First-principles data

DFT (r2SCAN) gives Ca$_3$ScAlSiS$_8$ (P2$_1$/c) a formation energy of -1.76 eV/atom.

DFT (r2SCAN) gives Mg2TiO4 (P4122) a shear modulus of 79 GPa and a Young's modulus of 203 GPa.

DFT (r2SCAN) gives A-La$_2$O$_3$(01$\bar{1}$1) (remark: on (01−11), next to La and O) a barrier to splitting gaseous H2 in r2SCAN of 0.08 eV, a barrier to splitting adsorbed H2 in r2SCAN of 0.17 eV, a transition-state energy for splitting H2 in r2SCAN of 0.08 eV and an energy of H2's fragments side by side in r2SCAN of -0.11 eV.

r2SCANh gives a neutral missing oxygen atom in 3R-CuAlO$_2$ (O-rich chemical potentials) a formation energy of 6.21 eV.